[r2SCAN] defect chalcopyrite zinc gallium telluride [No. 82]: density ρ = 5.51 g/cm³, formation energy ΔEcp relative to the most competing phases = -16 meV per atom, E_coh per atom = 2.79 eV/atom [experiment: density 5.67 g/cm³ (defect chalcopyrite, structure uncertain)]
[r2SCAN] Y3Ni2B2N3 [I4/mmm]: density ρ = 6.18 g/cm³, formation energy ΔEcp relative to the most competing phases = -4 meV per atom, E_coh per atom = 6.21 eV/atom, electronic DOS g(EF) = 0.26 per eV per atom
[r2SCAN] CrB-type nickel monoboride, (110) surface, spin polarization neglected: WF = 4.81 eV
[r²SCAN+rVV10] LuTlTe2 [No. 164], (0001) surface: IP = 3.87 eV
[PBE] NC–Si–Si–CH3 surface dimer under −2% strain: strain and crowding energy E_strain+crowding = 0.08 eV per dimer, ionization energy (IE) = 6.11 eV
[r2SCAN] Hf8Ge13Te3 [P-1]: formation energy from the elements = -0.56 eV/atom
[HSE (25% exact exchange in Si, 33% in Ge) defect energies with mass action] Ge, doped with 10^19.92 cm⁻³ Ga, grown at 800 °C (remark: in holes, at the solubility limit): log₁₀(doping limit/cm⁻³) = 20.64
[r²SCAN+rVV10] Sc3SnB [Pm-3m], (210) surface: specific surface energy = 1.94 J/m²